DFT results

Q: What does PET-MAD-S 1.6 (machine-learned potential) give for a Sb atom occupying a Te lattice site (Sb_Te) (site 2 of 2) in S1 Se1 Sn2 Te2 [P3m1, No. 156] (on 1 of 8 sublattice sites) (remark: doubtful: it includes the strain energy of another functional's geometry)?
A: The substitution energy is 0.8 eV.

Q: What does GGA-PBE give for a P atom occupying an O lattice site (P_O) (next to 1 Ir and 2 Pt) in Ir1 O4 Pt1 [P-42_1m, No. 113] (on 1 of 16 sublattice sites)?
A: The lattice constant a is 4.634 Å, the lattice constant c is 6.487 Å, the mean distance from the doped site to its 3 nearest neighbours is 2.134 Å and the change in volume per atom is 4.266 %.

Q: What does PBE+D3(BJ) give for ordered Cd0.5Zn0.5S [P3m1, No. 156]?
A: The calculated smallest direct gap is 1.434 eV.

When Fe (bcc, Im-3m) is measured, the mean surface energy is 2.1 J/m².
Task: estimate the MACE-MPA-0 (machine-learned potential) result for the (111) facet of bcc iron (film thickness 6.5 Å).
Answer: surface energy 2.7 J/m²